Crystal; System; Method; Remark; Result
amorphous Ga-Zn-O with Ga:Zn = 1:5; "O atom (bonded to 1 Ga and 3 Zn; 3.54 Å from the defect) at interstitial H (charge +1; as a hydroxyl; nearest metals Zn at 2.4 Å, Zn at 2.5 Å, Zn at 2.6 Å, Zn at 2.8 Å and Zn at 2.8 Å)"; HSE06 on r2SCAN geometries; "such values missed their lab check; a learned potential made the glass"; oxygen-17 quadrupolar coupling C_Q 2.57 MHz
amorphous In-Ga-O with In:Ga = 1:1; "O atom (bonded to 1 In and 2 Ga; 3.46 Å from the defect) at an O vacancy with one H 2.1 Å away (charge -1; as H on metal; the missing O was bonded to 1 In and 2 Ga; the metals nearest to the vacant site are Ga at 1.4 Å, In at 1.7 Å, Ga at 2.5 Å, Ga at 3.4 Å and Ga at 3.4 Å)"; HSE06 on r2SCAN geometries; "such values missed their lab check; a learned potential made the glass; the structure isn't a minimum in HSE06; metals trap two of the electrons, and in HSE06 such forms are almost never as stable as charge +1"; oxygen-17 quadrupolar coupling C_Q 6.59 MHz
amorphous In-Ga-O with In:Ga = 1:2; O atom (bonded to 2 In and 1 Ga at 1.80 to 2.22 Å), defect-free, melt-quenched sample 7; r2SCAN with semicore states; "such values missed their lab check; a learned potential made the glass"; oxygen-17 quadrupolar coupling C_Q 4.32 MHz
amorphous In-Ga-Zn oxide (In:Ga:Zn = 2:3:1); O atom (bonded to 3 In and 1 Ga at 1.97 to 2.49 Å), defect-free, quenched sample 7; LAK on r2SCAN geometries; "such values missed their lab check; a learned potential made the glass"; oxygen-17 quadrupolar coupling C_Q -2.09 MHz
amorphous In-Zn oxide (In:Zn = 5:1); "O atom (bonded to 2 In and 2 Zn; 3.15 Å from the defect) at interstitial H (charge +1; as a hydroxyl; nearest metals Zn at 2.4 Å, In at 2.6 Å, Zn at 2.7 Å, In at 2.7 Å and In at 2.8 Å)"; HSE06 on r2SCAN geometries; "such values missed their lab check; a learned potential made the glass; the sign means little, as η is near 1"; oxygen-17 quadrupolar coupling C_Q 2.79 MHz
a-InGaZnO₄ cooled at a rate of 3 × 10¹² K/s; "O atom (bonded to 1 In, 1 Ga and 2 Zn; 3.83 Å from the defect) at interstitial H (charge -1; as a hydroxyl; nearest metals Ga at 2.4 Å, Ga at 2.4 Å, Zn at 2.6 Å, Ga at 3.2 Å and Ga at 3.3 Å)"; HSE06 on r2SCAN geometries; "such values missed their lab check; a learned potential made the glass; it may ionize in a larger cell; metals trap two of the electrons, and in HSE06 such forms are almost never as stable as charge +1; the sign means little, as η is near 1"; oxygen-17 quadrupolar coupling C_Q 1.54 MHz
amorphous In-Zn-O with In:Zn = 1:3; "O atom (neighbours Zn at 1.96 Å (which has 4 O), Zn at 2.02 Å (3 O), Zn at 2.09 Å (4 O), In at 2.23 Å (6 O); 2.58 Å from the defect) at interstitial H (charge -1; as H on metal; nearest metals Zn at 1.6 Å, Zn at 1.7 Å, Zn at 2.7 Å, In at 2.9 Å and Zn at 3.2 Å)"; LAK on r2SCAN geometries; "such values missed their lab check; a learned potential made the glass; usually not the lowest form at this charge; includes a lasting rearrangement of the glass"; "oxygen-17 quadrupolar coupling C_Q 2.40 MHz; EFG asymmetry parameter η 0.57"
amorphous In-Ga-Zn oxide (In:Ga:Zn = 3:1:1); "O atom (bonded to 2 In and 2 Zn; to 2 In and 1 Zn without the defect; 2.62 Å from the defect) at an O vacancy holding one H (charge -1; as H on metal; the missing O was bonded to 2 In and 2 Zn; nearest metals Zn at 1.7 Å, In at 1.9 Å, Zn at 2.2 Å, In at 2.4 Å and Zn at 3.3 Å)"; LAK on r2SCAN geometries; "such values missed their lab check; a learned potential made the glass; it may ionize in a larger cell; metals trap two of the electrons, and in HSE06 such forms are almost never as stable as charge +1"; oxygen-17 quadrupolar coupling C_Q 2.91 MHz
amorphous In-Ga-O with In:Ga = 3:1; "O atom (bonded to 2 In and 1 Ga; 2.51 Å from the defect) at interstitial H (charge -1; as H on metal; nearest metals In at 2.0 Å, In at 2.1 Å, In at 2.1 Å, In at 2.4 Å and In at 4.0 Å)"; LAK on r2SCAN geometries; "such values missed their lab check; a learned potential made the glass; usually not the lowest form at this charge"; oxygen-17 quadrupolar coupling C_Q 5.46 MHz
amorphous form of Ga₂O₃; O atom (bonded to 3 Ga at 1.84 to 1.90 Å) (the lower in coupling of 2 such), defect-free, melt-quenched sample 6; r2SCAN with semicore states; "such values missed their lab check; a learned potential made the glass"; oxygen-17 quadrupolar coupling C_Q 4.68 MHz
a-In–Ga–Zn–O with cation ratio In:Ga:Zn = 4:1:1; "O atom (bonded to 3 In and 1 Zn; to 3 In without the defect; 2.84 Å from the defect) at an O vacancy with one H 4.1 Å away (charge -1; as H on metal; the missing O was bonded to 3 In and 1 Ga; the metals nearest to the vacant site are In at 1.6 Å, In at 1.7 Å, In at 2.5 Å, In at 3.3 Å and In at 3.4 Å)"; LAK on r2SCAN geometries; "such values missed their lab check; a learned potential made the glass; it may ionize in a larger cell; metals trap two of the electrons, and in HSE06 such forms are almost never as stable as charge +1"; oxygen-17 quadrupolar coupling C_Q -1.78 MHz
a-In–Ga–Zn–O with cation ratio In:Ga:Zn = 3:2:1; O atom (bonded to 2 In and 1 Ga at 1.87 to 2.37 Å), defect-free, melt-quenched sample 6; r2SCAN with semicore states; "such values missed their lab check; a learned potential made the glass"; oxygen-17 quadrupolar coupling C_Q 4.12 MHz
amorphous Ga-Zn-O with Ga:Zn = 5:1; O atom (bonded to 3 Ga at 1.90 to 1.91 Å), defect-free, melt-quenched sample 3; r2SCAN with semicore states; "such values missed their lab check; a learned potential made the glass"; oxygen-17 quadrupolar coupling C_Q 5.31 MHz
amorphous In-Zn-O with In:Zn = 2:1; "O atom (bonded to 2 In and 2 Zn; 3.13 Å from the defect) at an O vacancy holding one H (charge +1; as H on metal; the missing O was bonded to 3 In and 1 Zn; nearest metals In at 2.1 Å, Zn at 2.4 Å, In at 2.6 Å, In at 2.7 Å and In at 3.0 Å)"; HSE06 on r2SCAN geometries; "such values missed their lab check; a learned potential made the glass; includes a lasting rearrangement of the glass"; oxygen-17 quadrupolar coupling C_Q 3.06 MHz
amorphous In-Ga-O with In:Ga = 1:5; "O atom (bonded to 3 Ga; 3.64 Å from the defect) at interstitial H (charge -1; as a hydroxyl; nearest metals Ga at 2.5 Å, Ga at 2.5 Å, Ga at 2.6 Å, Ga at 2.6 Å and Ga at 3.0 Å)"; DFT-r2SCAN; "such values missed their lab check; a learned potential made the glass; metals trap two of the electrons, and in HSE06 such forms are almost never as stable as charge +1"; "oxygen-17 quadrupolar coupling C_Q 5.17 MHz; EFG asymmetry parameter η 0.28"
amorphous Ga-Zn-O with Ga:Zn = 1:2; "O atom (bonded to 1 Ga and 3 Zn; 3.86 Å from the defect) at interstitial H (charge +1; as a hydroxyl; nearest metals Zn at 2.5 Å, Ga at 2.5 Å, Zn at 2.6 Å, Zn at 2.9 Å and Zn at 3.1 Å)"; LAK on r2SCAN geometries; "such values missed their lab check; a learned potential made the glass"; oxygen-17 quadrupolar coupling C_Q -2.66 MHz
amorphous In-Ga-O with In:Ga = 2:1; "O atom (bonded to 4 In; 2.80 Å from the defect) at interstitial H (charge +1; as a hydroxyl; nearest metals In at 2.5 Å, In at 2.6 Å, In at 2.7 Å, In at 2.7 Å and Ga at 3.2 Å)"; HSE06 on r2SCAN geometries; "such values missed their lab check; a learned potential made the glass"; oxygen-17 quadrupolar coupling C_Q 2.00 MHz
amorphous In-Zn-O with In:Zn = 1:2; "O atom (bonded to 2 In and 2 Zn; 2.83 Å from the defect) at an O vacancy holding one H (charge -1; as H on metal; the missing O was bonded to 4 Zn; nearest metals Zn at 1.6 Å, Zn at 1.6 Å, Zn at 1.8 Å, Zn at 2.1 Å and Zn at 3.3 Å)"; HSE06 on r2SCAN geometries; "such values missed their lab check; a learned potential made the glass; it may ionize in a larger cell; metals trap two of the electrons, and in HSE06 such forms are almost never as stable as charge +1"; oxygen-17 quadrupolar coupling C_Q 2.66 MHz
a-In–Ga–Zn–O with cation ratio In:Ga:Zn = 1:4:1; "O atom (bonded to 2 In and 2 Ga; 3.77 Å from the defect) at interstitial H (charge +1; as a hydroxyl; nearest metals Zn at 2.4 Å, Ga at 2.6 Å, In at 2.7 Å, Ga at 2.9 Å and Ga at 3.3 Å)"; LAK on r2SCAN geometries; "such values missed their lab check; a learned potential made the glass"; oxygen-17 quadrupolar coupling C_Q -1.40 MHz
a-In–Ga–Zn–O with cation ratio In:Ga:Zn = 1:2:1; "O atom (bonded to 3 Ga and 1 Zn; 3.63 Å from the defect) at an O vacancy (charge 0; the missing O was bonded to 2 Ga and 2 Zn; nearest metals Ga at 1.3 Å, Zn at 1.8 Å, Zn at 2.0 Å, Ga at 2.4 Å and Ga at 3.2 Å)"; DFT-r2SCAN; "such values missed their lab check; a learned potential made the glass; includes a lasting rearrangement of the glass"; "oxygen-17 quadrupolar coupling C_Q 3.46 MHz; EFG asymmetry parameter η 0.53"
amorphous Ga-Zn-O with Ga:Zn = 2:1; "O atom (bonded to 3 Ga; 3.44 Å from the defect) at an O vacancy holding one H (charge +1; as H on metal; the missing O was bonded to 2 Ga and 2 Zn; nearest metals Zn at 1.9 Å, Ga at 1.9 Å, Zn at 2.4 Å, Ga at 2.4 Å and Zn at 3.4 Å)"; DFT-r2SCAN; "such values missed their lab check; a learned potential made the glass"; "oxygen-17 quadrupolar coupling C_Q 5.19 MHz; EFG asymmetry parameter η 0.53"
amorphous Ga-Zn-O with Ga:Zn = 1:1; "O atom (bonded to 3 Ga; 2.95 Å from the defect) at an O vacancy (charge +2; the missing O was bonded to 2 Ga and 1 Zn; nearest metals Ga at 1.9 Å, Zn at 2.0 Å, Ga at 2.7 Å, Ga at 3.3 Å and Zn at 3.4 Å)"; LAK on r2SCAN geometries; "such values missed their lab check; a learned potential made the glass"; oxygen-17 quadrupolar coupling C_Q 5.50 MHz
amorphous In-Ga-Zn oxide (In:Ga:Zn = 1:1:2); "O atom (bonded to 1 In, 1 Ga and 2 Zn; to 1 In and 2 Zn without the defect; 2.49 Å from the defect) at an O vacancy with one H 4.8 Å away (charge -1; as H on metal; the missing O was bonded to 1 In and 2 Zn; the metals nearest to the vacant site are In at 1.4 Å, Zn at 2.0 Å, Zn at 2.5 Å, Zn at 3.1 Å and Zn at 3.3 Å)"; LAK on r2SCAN geometries; "such values missed their lab check; a learned potential made the glass; metals trap two of the electrons, and in HSE06 such forms are almost never as stable as charge +1"; oxygen-17 quadrupolar coupling C_Q -1.52 MHz
a-In–Ga–Zn–O with cation ratio In:Ga:Zn = 1:1:4; O atom (bonded to 1 Ga and 3 Zn at 1.89 to 2.00 Å), defect-free, melt-quenched sample 6; r2SCAN with semicore states; "such values missed their lab check; a learned potential made the glass"; oxygen-17 quadrupolar coupling C_Q -2.35 MHz